Crystal	Case	Functional	Remark	Result
adsorbed Si₂H₆ on the Si-terminated CoSi₂(111) slab with a preadsorbed iPr-dad coverage of 0.7 nm⁻²	1.49 nm² cell, iPr-dad: 1,4-diisopropyl-1,4-diazabutadiene	RPBE//rev-vdW-DF2	the same calculation in rev-vdW-DF2 missed its lab check on clean surfaces	adsorption energy (negative values indicate binding) 0.21 eV
SiMe3Cl adsorbed on fluorinated wurtzite ZnO(0001), with 5.6 bridging F per nm²	molecular adsorbate, areal density 0.92 nm⁻²	rev-vdW-DF2//r2SCAN+rVV10	not checked against measurements; the slab has an unscreened polarization field; at best metastable, as a reacted form is lower in r2SCAN+rVV10; a bond of the surface opens	E_ads (negative for stable adsorption) -0.82 eV